compound & space group & system & method & Tr(κ$_{L}$)/3 at room temperature (BTE, ML interatomic potential) [W/mK] & κ$_{ph}$ at room temperature along the most thermally conductive direction, from the BTE using a machine learning potential (MLP) [W/mK] & phonon thermal conductivity κ$_{ph}$ in the direction where it is lowest, from the Boltzmann equation with an ML potential at room temperature [W/mK] & max/min LTC anisotropy at room temperature (MLIP-BTE) & orientation-averaged phonon thermal conductivity at room temperature excluding phonon-isotope scattering (BTE with MLIP force constants) [W/mK] & MLIP-BTE average phonon linewidth normalized by frequency at room temperature [%] \\
\hline
Al1 F6 Li1 Mg1 & P$\bar{3}$1c & temperature: 300 & Boltzmann equation in PET-MAD, on a structure that the potential relaxed and DFT didn't & 7.77 & 7.99 & 7.67 & 1.04 & 7.81 & 1.80 \\
Al2 O8 Pb1 Si2 & C2/c & temperature: 300 & Boltzmann equation in PET-MAD, on a structure that the potential relaxed and DFT didn't & 1.26 & 1.51 & 1.10 & 1.38 & 1.26 & 4.89 \\
BeF2 & Pnma & temperature: 300 & Boltzmann equation in PET-MAD, on a structure that the potential relaxed and DFT didn't & 11.72 & 23.86 & 0.71 & 33.49 & 11.72 & 2.40 \\
Cs1 Na1 Sn1 Te3 & Pbca & temperature: 300 & Boltzmann equation in PET-MAD, on a structure that the potential relaxed and DFT didn't & 0.21 & 0.26 & 0.19 & 1.42 & 0.21 & 7.95 \\
Al1 As1 Ga1 P1 & P3m1 & temperature: 300 & Boltzmann equation in PET-MAD, on a structure that the potential relaxed and DFT didn't & 29.37 & 36.03 & 16.05 & 2.25 & 29.72 & 0.46 \\
MgAlSbTe & R3m & temperature: 300 & Boltzmann equation in PET-MAD, on a structure that the potential relaxed and DFT didn't & 18.96 & 21.11 & 14.66 & 1.44 & 20.01 & 0.45 \\
Al1 Be2 Li1 S4 & I$\bar{4}$ & temperature: 300 & Boltzmann equation in PET-MAD, on a structure that the potential relaxed and DFT didn't & 37.68 & 39.73 & 33.59 & 1.18 & 38.64 & 0.48 \\
Cu1 Ga1 Ge2 P4 & P$\bar{4}$2m & temperature: 300 & Boltzmann equation in PET-MAD, on a structure that the potential relaxed and DFT didn't & 39.82 & 40.46 & 38.56 & 1.05 & 42.25 & 0.83 \\
MgAl2SiAs4 & P-42m & temperature: 300 & Boltzmann equation in PET-MAD, on a structure that the potential relaxed and DFT didn't & 39.07 & 41.14 & 38.03 & 1.08 & 39.48 & 0.38 \\
B2 Be1 O4 & I$\bar{4}$ & temperature: 300 & Boltzmann equation in PET-MAD, on a structure that the potential relaxed and DFT didn't & 142.57 & 160.47 & 133.62 & 1.20 & 147.84 & 0.21 \\
Ga2 Ge1 N4 Zn1 & I$\bar{4}$2m & temperature: 300 & Boltzmann equation in PET-MAD, on a structure that the potential relaxed and DFT didn't & 89.77 & 89.85 & 89.73 & 1.00 & 100.25 & 0.40 \\
RbTlCu2Ge2S6 & P4cc & temperature: 300 & Boltzmann equation in PET-MAD, on a structure that the potential relaxed and DFT didn't & 0.52 & 1.09 & 0.24 & 4.61 & 0.52 & 5.58 \\
In5 Na1 Te8 & I$\bar{4}$m2 & temperature: 300 & Boltzmann equation in PET-MAD, on a structure that the potential relaxed and DFT didn't & 0.84 & 0.95 & 0.60 & 1.58 & 0.84 & 2.36 \\
As2 Zn1 & I4$_{1}$22 & temperature: 300 & Boltzmann equation in PET-MAD, on a structure that the potential relaxed and DFT didn't & 4.08 & 5.58 & 3.33 & 1.67 & 4.12 & 2.09 \\
CuBe6AlSe8 & P-42m & temperature: 300 & Boltzmann equation in PET-MAD, on a structure that the potential relaxed and DFT didn't & 16.08 & 17.45 & 13.32 & 1.31 & 17.68 & 0.56 \\
Al2 Be1 Te4 & Amm2 & temperature: 300 & Boltzmann equation in PET-MAD, on a structure that the potential relaxed and DFT didn't & 4.32 & 7.32 & 2.23 & 3.29 & 4.49 & 1.30 \\